Crystal, Space group, System, Method, Remark, Result
reaction Co(CH3NC(CH3)NCH2)* → Co* + CH3NC(CH3)NCH2* on Co/Si-terminated CoSi(100) precovered with 6.8 SiCl per nm², -, 1.17 nm² cell, r²SCAN+rVV10//rev-vdW-DF2, the same calculation in rev-vdW-DF2 missed its lab check on clean surfaces' barriers; the layer has a lower arrangement that the search missed; the saddle has no imaginary mode on a rigid slab; the energy of spin polarization is rev-vdW-DF2's; the layer rearranges into a lower form than its reference; the slab's lower magnetic state isn't used; it binds differently on the clean surface, "ETS(covered) − ETS(clean), both relative to the gas phase -0.48 eV"
(101)-oriented α-cristobalite SiO2 with 4.9 single surface silanol groups per square nanometer, -, "etch step (*O)SnF3 + HF(g) + H2O(g) → *OH + H2O(g) + SnF4(g) (HF breaking the last Sn-O back bond, with H2O as the proton's relay; once the site has reacted with 2 HF; Sn in place of the reacting Si atom; the site also has a dative bond to *OH), 1.63 nm² cell", r²SCAN+rVV10, "not checked against measurements; a lower adsorbed state, with the proton already passed, may exist; a proton is already shared or passed in the adsorbed state", total binding energy of the two coadsorbed reactants relative to the free molecules and surface (negative if bound) -1.75 eV
amorphous HfO2 with 6.7 OH/nm², -, "reaction O-H* + Hf(NMe2)4 → O-Hf(NMe2)3* + HNMe2 (Hf(NMe2)4 = tetrakis(dimethylamido)hafnium) at a full inhibitor layer of hexamethyldisilazane (bound by SiMe3(NHSiMe3) + H* → SiC3H9* + SiC3H11N; 2.5 per nm²), 1.19 nm² cell", r²SCAN+rVV10, one patch of a glass that a learned potential made, d(H–N) of the reacting pair at the TS 1.51 Å; d(Hf–O) of the reacting pair at the TS 2.25 Å; d(O–H) of the reacting pair at the TS 1.09 Å; d(Hf–N) of the reacting pair at the TS 2.23 Å
gas-phase abstraction pathway from Si2H6 + H to SiH3SiH2 + H2, -, -, transition-state theory with Eckart tunneling on ωB97M-V//ωB97X-D3(BJ), -, common logarithm of the high-pressure limiting rate coefficient in cm³ molecule⁻¹ s⁻¹ at 100 °C -11.7; common logarithm of the high-pressure limiting rate coefficient in cm³ molecule⁻¹ s⁻¹ at 200 °C -11.2; common logarithm of the high-pressure limiting rate coefficient in cm³ molecule⁻¹ s⁻¹ at 300 °C -10.9; common logarithm of the high-pressure limiting rate coefficient in cm³ molecule⁻¹ s⁻¹ at 400 °C -10.7
amorphous In-Ga-Zn-O (In:Ga:Zn = 3:1:1), -, "Zn atom (bonded to 4 O; 2.98 Å from the defect) at an O vacancy holding one H (charge -1; as H on metal; the missing O was bonded to 2 In and 1 Zn; nearest metals In at 1.6 Å, In at 2.1 Å, In at 2.2 Å, Zn at 2.6 Å and Zn at 3.1 Å)", LAK on r²SCAN geometries, "such values missed their lab check; a learned potential made the glass; it may ionize in a larger cell; metals trap two of the electrons, and in HSE06 such forms are almost never as stable as charge +1", nuclear quadrupole coupling constant C_Q of ⁶⁷Zn 21.4 MHz
a-HfO2 on a-Al2O3, -, Hf atom (bonded to 7 O at 2.04 to 2.38 Å; 2.9 Å from the defect's centre; 3.2 Å into the amorphous HfO2 from the interface) at an O vacancy (charge +2; 1.7 Å into the amorphous HfO2 from the interface) in a stack, hybrid DFT (HSE06), one small model of the interface; includes a wider rearrangement of the stack, ground-state intrinsic atomic orbital charge q_IAO of Hf 1.61 e
amorphous In-Ga-Zn-O (In:Ga:Zn = 2:1:1), -, "O atom (bonded to 2 In and 1 Zn; 3.82 Å from the defect) at interstitial H (charge -1; as H on metal; nearest metals In at 1.9 Å, In at 1.9 Å, In at 2.9 Å, Zn at 3.3 Å and Ga at 3.4 Å)", HSE06 on r²SCAN geometries, "such values missed their lab check; a learned potential made the glass; usually not the lowest form at this charge; the sign means little, as η is near 1", ¹⁷O QCC (C_Q) -5.32 MHz
polar o-ZrO2 co-doped on the cation sublattice with Y (3.12%) and V (3.12%), -, "stress-free, one quasi-random Zr30YVO64 cell, single domain, axis 1 the long one and 3 along the polarization as counted from fluorite", hybrid DFT (HSE06), not checked against measurements, elastic modulus C11 291 GPa; elastic modulus C22 383 GPa; elastic modulus C33 380 GPa; elastic modulus C23 126 GPa; elastic modulus C13 84 GPa; elastic modulus C12 113 GPa
bare C54-TiSi2(001) slab, -, "reaction Ru(chd)(CO)3 → Ru(chd)(CO)2* + CO* (with further changes of bonds; Ru(chd)(CO)3 = tricarbonyl(1,3-cyclohexadiene)ruthenium), 1.57 nm² cell, gas at 10 Pa", transition-state theory on optB88-vdW//r²SCAN+rVV10, r2SCAN+rVV10 missed its lab check on sticking probabilities; includes a rearrangement of the surface; other bonds change too; the adsorbed molecule has a nearly broken bond; the slab has a lower form; with estimated vibrations, "log10 of the net rate per site in s⁻¹ at 150 °C, ignoring competing reactions 4.0; log10 of the net rate per site in s⁻¹ at 250 °C, ignoring competing reactions 4.1; log10 of the net rate per site in s⁻¹ at 350 °C, ignoring competing reactions 3.9; log10 of the net rate per site in s⁻¹ at 450 °C, ignoring competing reactions 3.8"
Ru(0001) (clean surface), -, "reaction Ru(chd)(CO)3 → Ru(chd)(CO)3* (between the inhibitors; Ru(chd)(CO)3 = tricarbonyl(1,3-cyclohexadiene)ruthenium) at a full inhibitor layer of 3-hexyne (bound by hexyne → C6H9* + ½ H2; 3.2 per nm²), less one molecule per cell,, 1.57 nm² cell, gas at 10 Pa", transition-state theory on r²SCAN+rVV10, "not checked against measurements; from a constrained structure, not a true saddle; other bonds change too; the inhibitors move aside, over an unknown barrier; the top may be a constrained point on the way into the layer; with estimated vibrations", "log10 of the net rate per site in s⁻¹ at 150 °C, ignoring competing reactions -1.3; log10 of the net rate per site in s⁻¹ at 250 °C, ignoring competing reactions -1.8; log10 of the net rate per site in s⁻¹ at 350 °C, ignoring competing reactions -2.0"
cleavage of the BiCl–O bond in gas-phase BiOCl, -, -, B2GP-PLYP-D3(BJ)//ωB97X-D3(BJ), not checked against measurements, BDE(0 K) 3.54 eV
Pt2 cluster adsorbed on clean alpha-Al2O3(0001), -, unreacted with the surface, r²SCAN+rVV10, this method missed its lab check; the flat form isn't level, energy of the heaped or upright form less the flat-lying form 0.73 eV
gas-phase reaction HfCp2Cl2 + Si(OH)2(OSiH3)2 → Hf(OSi(OH)(OSiH3)2)Cp2Cl + HCl, -, second reactant: a molecular model of a geminal silanol; surface modeled: silica, ωB97X-D3(BJ), -, distance between the Hf and Cl atoms of the reacting bond in the first reactant 2.41 Å; Mayer bond order in reactant 1 of the Hf–Cl bond involved in the reaction 1.03; first reactant's Hirshfeld charge on hafnium 0.51 e; r(H-O) for the reacting bond of reactant 2 0.96 Å; Mayer bond order (MBO) of the reactive H–O bond in the second reactant 0.93
Si3Ge (P-4m2) with Sb on 3.12% of the Ge sites (3.8×10²⁰ cm⁻³), -, "ordered alloy, periodic array of neutral dopants, at the undoped r2SCAN lattice, no spin-orbit coupling", LAK on r²SCAN geometries, not checked against measurements, "doping-induced valence band edge shift (aligned at the host cores) -0.021 eV; remaining spectral weight at the top of the valence band 100 %; Sb contribution to the valence band maximum 1.2 %; shift of the conduction band minimum on doping, referenced to the host atomic cores -0.071 eV; unfolded weight at the conduction band edge Ec 97 %; CBM weight on Sb 4.5 %"
vacuum-separated ZrO2 (101) slab containing 5 cation planes and constructed from the tetragonal structure (space group P42/nmc), -, "indexed on a 3.6 × 3.6 × 5.2 Å cell, with 1 HF taken up on each face per 45 Å² cell", LDA on r²SCAN+rVV10 geometries, not checked against measurements, "surface energy per unit area (mean of both faces, relative to the crystal and free HF at 0 K) 0.55 J m-2; E_rel w.r.t. monoclinic P21/c bulk and HF(g) at 0 K 209.5 meV per cation; energy of the parent bulk crystal relative to the bulk monoclinic (P21/c) phase 54.7 meV per cation; ΔE per adsorbed HF with respect to the clean film (negative when adsorption is favored) -2.456 eV"
cubic Mo, Im-3m, "free-standing 3 nm thick (111) film, 33 atomic layers, 300 K, current along [10-1], by projection on atomic spheres", DFT (r2SCAN), -, proportion of conductance from surface states in the ballistic limit (weight within 5 Å of the surface exceeding 75%) 4 %
W on free-standing pristine 1L h-BN under +2% biaxial strain (tensile), -, "where it lands, in a periodic sheet of 72 atoms", r²SCAN+rVV10, -, E_HOMO − E_vac (atom side) -3.84 eV; E_LUMO vs. vacuum level on the side with the atom -1.99 eV
fcc Ir(001)/F (6.8 atoms/nm²)/fcc Ir(001) interface, -, "listed from the bottom up, close-packed rows parallel", PBEsol+SOC + Landauer transport, the same calculation in r2SCAN missed its lab check on sharp joins of pure metals; an idealized interface; a lower structure may exist, areal resistance 0.629 fΩ m²; R̄ 54.9 %; areal Landauer conductance 0.8737 ×10¹⁵ S/m²
solid Mo(C6H9)(C5H5)(CO)2 (C6H9 has SMILES C1=CCCC[CH-]1), -, "molecular crystal, space group P21/c, 4 formula units per primitive cell, hypothetical packing copied from the Cr analogue", PBE0-D4//rev-vdW-DF2, the same calculation in rev-vdW-DF2 missed its lab check on differences between like compounds, "static sublimation energy without vibrational contributions 96.7 kJ/mol; molar enthalpy of sublimation at T = 298 K, taken as the electronic sublimation energy minus 2RT 91.8 kJ/mol; D4 contribution to ΔE_sub (static) 98.9 kJ/mol"
gas-phase ion-pair formation e⁻ + AlMe2(Me-amd) → AlMe2⁺ + Me-amd⁻ + e⁻, -, "Me-amd: N,N'-dimethylacetamidinato", PBE0-D3(BJ)//ωB97X-D3(BJ), not checked against measurements, thermodynamic threshold energy at 0 K 9.58 eV
gas-phase dissociative ionization e⁻ + GeMe3(OMe) → GeMe2(OMe) + CH3⁺ + 2 e⁻, -, -, PBE0-D3(BJ)//ωB97X-D3(BJ), not checked against measurements, thermodynamic threshold energy at 0 K 13.30 eV
gaseous PdF2, -, -, ωB97M-V//PBE0-D3(BJ), spin-orbit coupling is treated only roughly; a ground state's spin is unsure, ground-spin-state multiplicity 3
the reaction CO2* → CO* + O* on Si-terminated NiSi2(111), -, -, r²SCAN+rVV10//rev-vdW-DF2, not checked against measurements, ΔEr (each adsorbed species calculated separately) 0.78 eV
hydrogenated amorphous silicon carbonitride (SiCN:H) with 39% H (modelled as Si36N22C28H54), -, "reaction Si-H + H2O → Si-OH + H2 of one molecule with one Si-H bond, at one 1.5 Å bond picked for a low transition state, with the attacked Si bonded to 1 H, 1 N and 2 C, and the leaving H to 1 Si", PBE0-D3(BJ) on r²SCAN+rVV10 geometries, the same calculation in r2SCAN+rVV10 missed its lab check on reaction energies; the glass is a bond-switching model, "reaction energy ΔE (from the isolated molecule and bare glass, byproduct released as gas, negative if favorable) -0.99 eV"